## reaction Cu(hfac)(vtms)* → Cu(hfac)* + vtms* on Al-terminated θ-CuAl2(001) precovered with 5.5 C2H5 per nm², 1.83 nm² cell, hfac: hexafluoroacetylacetonate, vtms: vinyltrimethylsilane, SiC5H12
optB88-vdW//rev-vdW-DF2 results
remark: the same calculation in rev-vdW-DF2 missed its lab check on clean surfaces' barriers; the surface itself rearranges; no saddle was found on the path; it binds differently on the clean surface; the clean surface's value is doubtful
change in peak energy of the proposed reaction pathway from the clean surface, both referenced to the gas phase: 2.69 eV

## SiHCl3(a) → SiHCl2(a) + Cl(a) on Si-terminated t-MoSi2(112) predosed to a coverage of 19.4 Mo atoms/nm², 1.24 nm² cell
rev-vdW-DF2 results
remark: this method missed its lab check on clean surfaces' barriers; no saddle was found on the path; it binds differently on the clean surface; further bonds break past the saddle
change in peak energy of the proposed reaction pathway from the clean surface, both referenced to the gas phase: -1.06 eV